At the LAK on r2SCAN geometries level, an O atom (bonded to 4 In at 2.18 to 2.47 Å) in amorphous oxide with a metal composition of In:Ga:Zn = 5:1:3 (sample 1, generated by quenching, no defect introduced) (remark: such values missed their lab check; a learned potential made the glass) shows a ¹⁷O quadrupole coupling constant (C_Q) of 2.52 MHz.

According to r²SCAN, an O atom (bonded to 1 In and 2 Ga; 2.71 Å from the defect) at interstitial H (charge +1; as a hydroxyl; nearest metals Ga at 2.3 Å, Ga at 2.4 Å, Ga at 2.5 Å, Ga at 2.8 Å and Ga at 3.4 Å) in non-crystalline In-Ga oxide of metal composition In:Ga = 1:5 (remark: such values missed their lab check; a learned potential made the glass; includes a lasting rearrangement of the glass) has a ¹⁷O quadrupole coupling constant (C_Q) of 4.67 MHz and an EFG asymmetry parameter η of 0.34.

According to r²SCAN, an O atom (bonded to 2 In and 1 Ga at 1.86 to 2.10 Å) in amorphous InGaZnO4 of low density (5.53 g/cm³) (defect-free, quenched sample 6) (remark: such values missed their lab check; a learned potential made the glass) has a ¹⁷O quadrupole coupling constant (C_Q) of 4.91 MHz and an EFG asymmetry parameter η of 0.17.

According to HSE06 on r2SCAN geometries, an O atom (bonded to 4 In; 3.14 Å from the defect) at an O vacancy holding one H (charge +1; as H on metal; the missing O was bonded to 3 In and 1 Zn; nearest metals Zn at 2.0 Å, In at 2.2 Å, In at 2.5 Å, In at 2.5 Å and In at 3.6 Å) in amorphous In-Ga-Zn oxide (In:Ga:Zn = 3:1:2) (remark: such values missed their lab check; a learned potential made the glass) has a ¹⁷O quadrupole coupling constant (C_Q) of 2.63 MHz.

According to LAK on r2SCAN geometries, an O atom (bonded to 2 In and 1 Ga; 3.19 Å from the defect) (the lower in coupling of 2 such) at an O vacancy (charge 0; the missing O was bonded to 3 In and 1 Ga; nearest metals In at 1.9 Å, In at 2.2 Å, In at 2.5 Å, Ga at 3.1 Å and Ga at 3.5 Å) in non-crystalline In-Ga oxide of metal composition In:Ga = 3:1 (remark: such values missed their lab check; a learned potential made the glass; it may ionize in a larger cell; includes a lasting rearrangement of the glass) has a ¹⁷O quadrupole coupling constant (C_Q) of 4.30 MHz.

At the LAK on r2SCAN geometries level, an O atom (bonded to 4 In; 3.33 Å from the defect) at an O vacancy (charge 0; the missing O was bonded to 2 In and 1 Ga; nearest metals In at 1.6 Å, In at 1.8 Å, Ga at 2.8 Å, In at 3.2 Å and In at 3.9 Å) in amorphous oxide with a metal composition of In:Ga:Zn = 4:1:1 (remark: such values missed their lab check; a learned potential made the glass; includes a lasting rearrangement of the glass) shows a ¹⁷O quadrupole coupling constant (C_Q) of 2.74 MHz.

According to LAK on r2SCAN geometries, an O atom (bonded to 2 In and 1 Ga; 3.33 Å from the defect) at an O vacancy (charge 0; the missing O was bonded to 2 In and 2 Ga; nearest metals Ga at 1.5 Å, Ga at 1.9 Å, In at 2.4 Å, In at 2.5 Å and Zn at 3.5 Å) in amorphous oxide with a metal composition of In:Ga:Zn = 4:2:3 (remark: such values missed their lab check; a learned potential made the glass; it may ionize in a larger cell) has a ¹⁷O quadrupole coupling constant (C_Q) of 4.89 MHz.

At the HSE06 on r2SCAN geometries level, an O atom (bonded to 1 In, 1 Ga and 2 Zn; 3.27 Å from the defect) at an O vacancy holding one H (charge +1; as H on metal; the missing O was bonded to 1 In, 1 Ga and 1 Zn; nearest metals Ga at 1.8 Å, In at 2.3 Å, Zn at 2.6 Å, Ga at 3.3 Å and Zn at 3.5 Å) in amorphous oxide with a metal composition of In:Ga:Zn = 2:1:1 (remark: such values missed their lab check; a learned potential made the glass) shows a ¹⁷O quadrupole coupling constant (C_Q) of 3.76 MHz.

At the LAK on r2SCAN geometries level, an O atom (bonded to 1 In, 1 Ga and 1 Zn at 1.82 to 2.09 Å) in amorphous oxide with a metal composition of In:Ga:Zn = 1:3:6 (sample 4, generated by quenching, no defect introduced) (remark: such values missed their lab check; a learned potential made the glass) shows a ¹⁷O quadrupole coupling constant (C_Q) of 4.49 MHz.

At the r²SCAN level, an O atom (neighbours Ga at 1.82 Å (which has 4 O), Ga at 1.87 Å (5 O), Zn at 2.01 Å (5 O); 3.31 Å from the defect) at an O vacancy (charge +2; the missing O was bonded to 1 In, 1 Ga and 1 Zn; nearest metals In at 2.4 Å, Zn at 2.4 Å, Ga at 3.2 Å, Ga at 3.3 Å and In at 3.4 Å) in amorphous oxide with a metal composition of In:Ga:Zn = 1:3:2 (remark: such values missed their lab check; a learned potential made the glass; includes a lasting rearrangement of the glass) shows a ¹⁷O quadrupole coupling constant (C_Q) of 5.72 MHz and an EFG asymmetry parameter η of 0.40.

According to LAK on r2SCAN geometries, an O atom (bonded to 1 In, 1 Ga and 1 Zn at 1.83 to 2.19 Å) in amorphous In-Ga-Zn oxide (In:Ga:Zn = 2:2:1) (defect-free, quenched sample 1) (remark: such values missed their lab check; a learned potential made the glass; the sign means little, as η is near 1) has a ¹⁷O quadrupole coupling constant (C_Q) of 4.86 MHz.

At the r²SCAN level, an O atom (of a hydroxyl; neighbours Zn at 1.95 Å (which has 4 O), Zn at 2.13 Å (4 O), In at 2.22 Å (6 O); H at 0.996 Å; 1.0 Å from the defect) at interstitial H (charge -1; as a hydroxyl; nearest metals Zn at 2.3 Å, Zn at 2.4 Å, In at 2.5 Å, Ga at 2.6 Å and Ga at 2.8 Å) in amorphous In-Ga-Zn oxide (In:Ga:Zn = 1:1:2) (remark: such values missed their lab check; a learned potential made the glass; it may ionize in a larger cell; metals trap two of the electrons, and in HSE06 such forms are almost never as stable as charge +1) shows a ¹⁷O quadrupole coupling constant (C_Q) of -4.38 MHz and an EFG asymmetry parameter η of 0.52.

At the HSE06 on r2SCAN geometries level, an O atom (bonded to 3 Ga; 3.57 Å from the defect) at interstitial H (charge -1; as a hydroxyl; nearest metals Ga at 2.4 Å, Ga at 2.5 Å, Ga at 2.5 Å, Ga at 2.6 Å and Ga at 2.7 Å) in amorphous Ga2O3 (remark: such values missed their lab check; a learned potential made the glass; metals trap two of the electrons, and in HSE06 such forms are almost never as stable as charge +1; includes a lasting rearrangement of the glass) shows a ¹⁷O quadrupole coupling constant (C_Q) of 5.24 MHz.

At the LAK on r2SCAN geometries level, an O atom (bonded to 1 Ga and 3 Zn; 3.99 Å from the defect) at an O vacancy holding one H (charge +1; as H on metal; the missing O was bonded to 2 Ga and 2 Zn; nearest metals Ga at 1.8 Å, Zn at 2.1 Å, Ga at 2.4 Å, Zn at 2.6 Å and Ga at 3.4 Å) in non-crystalline Ga-Zn oxide of metal composition Ga:Zn = 2:1 (remark: such values missed their lab check; a learned potential made the glass) shows a ¹⁷O quadrupole coupling constant (C_Q) of -4.04 MHz.

According to r²SCAN, an O atom (neighbours Ga at 1.87 Å (which has 4 O), In at 2.11 Å (4 O), In at 2.15 Å (5 O); 2.5 Å from the defect) at an O vacancy (charge 0; the missing O was bonded to 3 In; nearest metals In at 1.8 Å, In at 2.3 Å, In at 2.3 Å, In at 3.1 Å and In at 3.6 Å) in amorphous oxide with a metal composition of In:Ga:Zn = 10:1:1 (remark: such values missed their lab check; a learned potential made the glass; it may ionize in a larger cell) has a ¹⁷O quadrupole coupling constant (C_Q) of 3.60 MHz and an EFG asymmetry parameter η of 0.56.

According to HSE06 on r2SCAN geometries, an O atom (bonded to 3 Zn; 3.47 Å from the defect) at an O vacancy (charge 0; the missing O was bonded to 1 In and 3 Zn; nearest metals Zn at 1.7 Å, Zn at 1.8 Å, Zn at 2.1 Å, In at 2.2 Å and Zn at 2.9 Å) in non-crystalline In-Zn oxide of metal composition In:Zn = 1:5 (remark: such values missed their lab check; a learned potential made the glass; it may ionize in a larger cell) has a ¹⁷O quadrupole coupling constant (C_Q) of 4.30 MHz.